Within r2SCAN+rVV10 on rescaled r2SCAN geometries, the V_N–Br complex in TaN (tantalum mononitride) [#187] (remark: not checked against measurements; the small cell strains the interstitial, raising its energy) is found to have a common logarithm of the vacancy content per matrix atom that puts half of the Br in Br–vacancy complexes at 100 °C of -116.7, a common logarithm of the vacancy content per matrix atom that puts half of the Br in Br–vacancy complexes at 400 °C of -64.5 and a common logarithm of the vacancy content per matrix atom that puts half of the Br in Br–vacancy complexes at 800 °C of -40.3.